## HfO2 (Pca2_1), vacancy on the O sublattice paired with N on the O site (VO–NO), charge 0, spin 1/2, on the O site with 3 Hf at a mean 2.10 Å and the O site with 4 Hf at a mean 2.18 Å, about C1 symmetry, nucleus: Hf with 6 O at 2.10 to 2.21 Å, with the most spin
DD-PBE0 on HSE06 geometries results
remark: the electron may be partly the host's own
net unpaired spin inside the atomic Voronoi polyhedron: 0.283 electrons

## P21/c monoclinic HfO2 with 6.25% La and 3.12% Si cation-site substitution and 1.56% compensating O-site vacancies, unstressed, disorder represented by a single Hf29La2SiO63 quasirandom cell
HSE06 hybrid DFT results
remark: not checked against measurements
calculated band-gap energy (counting any defect levels): 5.86 eV

## gas-phase dissociative electron attachment e⁻ + In(CH2tBu)Cl2 → InCl2⁻ + CH2tBu
PBE0-D3(BJ)//ωB97X-D3(BJ) results
remark: not checked against measurements
minimum energy thermochemically required for the reaction at 0 K: -0.67 eV

## diamond cubic Si (Fd-3m), Ga on Si's site next to In on Si's site, charge -1, spin 1/2, about C3v symmetry, nucleus: Si with 4 Si at 2.35 to 2.36 Å, 7.94 Å from the atom with the most spin, mean of 3 alike
PBEsol on HSE06 geometries results
remark: the isotropic part lacks core polarization
²⁹Si a_iso: -8.77 MHz
anisotropic ²⁹Si hyperfine constant b (A∥ = a + 2b): -1.52 MHz

## reaction [SiO(OH)3]⁻ + C6H8O7 ⇌ [Si(C6H6O7)(OH)3]⁻ + H2O in aqueous solution, ligand, in any protonation state: citrate
PBE0-D3(BJ)/SMD//B3LYP-D4 with 12 explicit outer waters results
remark: not checked against measurements, and ωB97M-V/SMD's mean absolute error on binding constants is 1.8 log units
decadic logarithm of Keq at 25 °C: 2.9

## intermediate of the gas-phase ligand exchange Pt(MeCp)(CH3)3 + Al(CH3)2Cl → Pt(MeCp)(CH3)2Cl + Al(CH3)3, spin singlet, original and newly formed bonds coexisting
ωB97X-D3(BJ) results
ΔS with respect to the free reactants at 298 K and 1 bar: -214.3 J/(mol K)
Pt···Al separation in the additional bonding contact between the reactants: 2.47 Å
Mayer bond order for the additional inter-reactant Pt-Al bond: 0.19
Pt···C separation in the additional bonding contact between the reactants: 2.49 Å
Mayer bond order for the additional inter-reactant Pt-C bond: 0.21
Hirshfeld charge of the first reactant fragment: 0.10 e

## amorphous SiO2 with 4.1 OH per nm², C atom (in C3H7ClSi; bonded to 2 H and 2 C) of the adsorbed product of the step O-H* + O-Si(nPr)Cl2* → (O)2Si(nPr)Cl* + HCl (earlier: Si(nPr)Cl3 binds at O-H and loses Cl as HCl), coverage 0.69 per nm²
HSE06 ΔSCF on r2SCAN+rVV10 geometries results
remark: not checked against measurements; one small patch, and a learned potential made the glass; the surface is metastable, as it has a lower form; the product may have lower forms
core-level C 1s binding-energy shift (relative to C bonded to 2 H and 2 C in gaseous Si(nPr)Cl3): -0.52 eV

## gaseous triethoxoaluminium (Al(OEt)3), Al atom (bonded to 3 O), isolated gas-phase molecule
r2SCAN+rVV10 results
r(Al-O): 1.68 Å

## TiSi2 (Cmcm), O trapped at a vacancy of Si, lowest in energy of the symmetry-distinct Si sites
PBEsol on rescaled r2SCAN geometries results
remark: not checked against measurements
log₁₀(N_vac/N_host) for a trapped O fraction of 0.5 at T = 100 °C: -16.6
log₁₀(N_vac/N_host) for a trapped O fraction of 0.5 at T = 400 °C: -9.5
log₁₀(N_vac/N_host) for a trapped O fraction of 0.5 at T = 800 °C: -6.3

## Zn/Ti co-substituted wurtzite AlN with cation-site fractions of 16.7% Zn and 16.7% Ti, (0001) film, +1% epitaxial strain, one Al32Zn8Ti8N48 SQS supercell
r2SCAN+rVV10 results
effective coordination number of N: 3.9
mean interatomic distance from N to its bonded neighbors: 1.919 Å

## low-density amorphous InGaZnO4 (4.75 g/cm³), In atom (neighbours O at 2.00, 2.04, 2.06 and 2.32 Å; nearest metal Zn at 2.96 Å; 2.68 Å from the defect) at an O vacancy (charge +2; the missing O was bonded to 2 In and 1 Zn; nearest metals In at 2.5 Å, Zn at 2.6 Å, In at 2.7 Å, Ga at 3.3 Å and Ga at 3.6 Å)
HSE06 ΔSCF on r2SCAN geometries results
remark: not checked against measurements; a learned potential made the glass; the structure isn't a minimum in HSE06; includes a lasting rearrangement of the glass; without the cell's charged background, about 0.2 eV higher per unit of positive charge
indium 3d core-level binding energy minus its mean value in the film without defects: 0.91 eV

## Ir (Fm-3m), step along [011] on the (100) surface, non-reconstructed (7 -1 1) vicinal slab, 1 ML step height, 9.5 Å terrace width
RPBE on rescaled PBEsol geometries results
remark: such dipoles came out smaller than the few measured ones
dipole moment per step-edge period μ_step (positive for a work function decrease): 0.118 D

## amorphous In-Ga-Zn-O (In:Ga:Zn = 2:1:1), Ga atom (bonded to 4 O at 1.83 to 1.90 Å) (the higher in coupling of 2 such), pristine, quenched model 7
HSE06 on r2SCAN geometries results
remark: such values missed their lab check; a learned potential made the glass
⁷¹Ga quadrupole coupling constant (C_Q): 19.9 MHz

## CH2NCH on Si-terminated tetragonal MoSi2(112)
rev-vdW-DF2 results
shortest adsorbate-to-substrate C–Si bond distance: 1.91 Å
shortest adsorbate-to-substrate N–Si bond distance: 1.87 Å
C-H bond length of the adsorbed species: 1.10 Å
longest intra-adsorbate C-N bond length: 1.47 Å

## antipolar orthorhombic (Pbca) ZrO2 where Ta fills 12.5% and charge-compensating vacancies fill 3.12% of the cation sites, unstressed, disorder represented by a single Zr27Ta4O64 quasirandom cell
HSE06 on r2SCAN+rVV10 geometries results
remark: not checked against measurements
total energy relative to the ferroelectric orthorhombic phase (Pca21): -6.6 meV per formula unit

## the reaction WH2Cp2* → WH2(Cp)* + (Cp)* on W(110)
r2SCAN+rVV10//rev-vdW-DF2 results
remark: the same calculation in rev-vdW-DF2 missed its lab check; the barrier may be too low, as DFT didn't follow the whole path; the barrier may be far too high, as the path may not begin at the reactant's lowest pose; it probably has a faster way to split
forward barrier Ea,fwd, referenced to the adsorbed reactant: 0.41 eV
Ea,app (from the gas-phase reactant): -5.12 eV

## F on O's site in amorphous In-Ga oxide (In:Ga = 1:1), at an O site originally bonded to Ga at 1.83 Å, In at 2.09 Å, In at 2.10 Å, Fermi level at the conduction band minimum, against ½F2 and ½O2
HSE06 (relaxed in HSE06) results
remark: a learned potential made the glass; not checked against measurements; one site in one model; the ion has left its site, so it's more like an interstitial near a neutral vacancy
E^f (q = -1): 0.70 eV

## Sc3Ni4Si4 (Immm), crystal structure from r²SCAN, cell edges a, b, c in order of increasing length
LAK + Boltzmann transport with a constant mean free path results
remark: the same calculation in r2SCAN missed its lab check
1/(e·abs(mean RH)) at 295 K: 2.27 ×10²² cm⁻³
Hall mobility at 295 K normalized to a 1 nm mean free path: 1.20 cm²/(V s)

## aqueous conversion of [B(C4H4O6)(OH)2]⁻ (tetrahedral, singlet, ligand bound by 1 alcohol O and 1 carboxyl O, protonated at alcohol O and carboxyl O) to [B(C4H3O6)(OH)(H2O)]⁻ (tetrahedral, singlet, ligand bound by 1 alcohol O and 1 carboxyl O, protonated at alcohol O), balanced by liquid water; ligand, in any protonation state: L-tartrate
LC-ωPBE-D3(BJ)/SMD//B3LYP-D4 with no outer waters results
remark: not checked against measurements
standard Gibbs free energy change at 25 °C: 7.9 kJ/mol

## amorphous Ga-Zn oxide (Ga:Zn = 2:1), Zn atom (bonded to 4 O; 3.62 Å from the defect) at an O vacancy holding one H (charge +1; as H on metal; the missing O was bonded to 2 Ga and 1 Zn; nearest metals Ga at 1.8 Å, Zn at 2.0 Å, Ga at 2.5 Å, Zn at 3.1 Å and Ga at 3.3 Å)
LAK on r2SCAN geometries results
remark: such values missed their lab check; a learned potential made the glass
⁶⁷Zn quadrupolar coupling constant C_Q: 26.8 MHz

## the aqueous cleavage of the Si-O bond of Si(OSiH3)(OH)2-OSiH3 (a cluster model of SiO2) by HF, no further explicit waters, etchant at 1 mol/L, an alternative to the lowest path found, associative path
ωB97M-V/C-PCM//B3LYP-D4 results
remark: this method missed its lab check
largest free energy barrier at 25 °C measured from the reactants or any preceding minimum: 104.7 kJ/mol

## gaseous YI2(OH), name: hydroxodiiodoyttrium
binary-encounter-Bethe (BEB) theory on Hartree-Fock orbitals with an ωB97M-V threshold results
remark: not checked against measurements; Hartree-Fock's electronic state may differ from DFT's
total electron-impact ionization cross section at 10 eV: 0.130 Å²
total electron-impact ionization cross section at 12 eV: 1.97 Å²
total electron-impact ionization cross section at 15 eV: 5.18 Å²
total electron-impact ionization cross section at 20 eV: 9.27 Å²
total electron-impact ionization cross section at 30 eV: 13.7 Å²
total electron-impact ionization cross section at 50 eV: 16.2 Å²

## isolated neutral Si–Tl atom pair, lowest-energy state found, with respect to the isolated atoms
scalar-relativistic Hartree-Fock results
remark: not checked against measurements; lacks spin-orbit coupling, which matters here
interatomic potential at 1.6 Å: 12.21 eV
interatomic potential at 1.8 Å: 5.444 eV
interatomic potential at 2 Å: 1.683 eV
interatomic potential at 2.2 Å: -0.139 eV
interatomic potential at 2.4 Å: -0.981 eV

## gaseous ZrI(OMe)3
PBE0-D3(BJ) results
molecular dipole moment: 4.23 D
HOMO level: -7.09 eV
calculated E_gap (HOMO-LUMO): 6.59 eV
zero point energy: 328.4 kJ/mol
S°_298: 507 J/(mol K)
harmonic wavenumber of the strongest infrared band: 1207 cm^-1

## amorphous In-Zn-O with In:Zn = 1:3, Zn atom (bonded to 4 O at 1.93 to 1.98 Å), pristine, quenched model 4
HSE06 on r2SCAN geometries results
remark: such values missed their lab check; a learned potential made the glass
⁶⁷Zn quadrupolar coupling constant C_Q: 17.5 MHz

## 4H-SiC(0001), with one H on each top Si atom, after adsorbing 12.2 O per nm², reaction H2O(g) → O(surface) + H2(g), surface area of 0.98 nm² per cell
r2SCAN+rVV10 results
remark: this method missed its lab check on metals; a rebuilt layer, which a real surface needn't reach; on the hexagonally stacked one of this polytype's two terraces
average ΔE of reaction over the coverage range from zero to the present coverage: -2.02 eV

## RuCl2* + H* → RuCl* + HCl* on Ru(0001)
r2SCAN+rVV10//rev-vdW-DF2 results
remark: the same calculation in rev-vdW-DF2 missed its lab check; only an estimate, as no saddle converged
Ea relative to separately adsorbed reactants: 2.06 eV

## dipolar dissociation (DD) channel e⁻ + RhOF2 → F⁻ + [RhOF]⁺ + e⁻ (gas phase)
CCSD(T)//ωB97X-D3(BJ) results
remark: not checked against measurements; some of this molecule's thresholds have a large triples correction
minimum energy thermochemically required for the reaction at 0 K: 10.24 eV

## the gas-phase ion-pair formation e⁻ + TeMe(SiH3) → TeMe⁻ + SiH3⁺ + e⁻
PBE0-D3(BJ)//ωB97X-D3(BJ) results
remark: not checked against measurements
minimum energy thermochemically required for the reaction at 0 K: 9.20 eV

## a C dangling bond (backed by three Si) near the interface of SiO2 on the polar faces of 4H-SiC (model 3), 0.8 Å into the 4H-SiC from interface 2, the C face, (000-1), of 4H-SiC against SiO2, total charge 0, reaction: C• + H2 → C-H + H
RPBE results
remark: one path at one site in one model; the same calculation in HSE06 missed its lab check
forward barrier height: 0.03 eV
barrier height for the reverse reaction: 0.06 eV
reaction energy (negative = exothermic): -0.03 eV

## the aqueous cleavage of the Si-C bond of Si(OH)3-C(SiH3)3 (a cluster model of SiC or SiCO) by HF2⁻, 3 further explicit waters, etchant at 1 mol/L, an alternative to the lowest path found, associative path
ωB97M-V/SMD//B3LYP-D4 results
remark: this method missed its lab check
largest free energy barrier at 25 °C measured from the reactants or any preceding minimum: 84.3 kJ/mol

## isolated neutral Mg–Ir atom pair, lowest electronic state found, positive when Ir carries the partial positive charge
scalar-relativistic r2SCAN results
μ at 0.25 Å separation: 0.21 D
μ at 0.3 Å separation: -0.78 D
μ at 0.35 Å separation: -1.05 D
μ at 0.4 Å separation: 1.40 D
μ at 0.45 Å separation: 1.59 D
μ at 0.5 Å separation: 2.57 D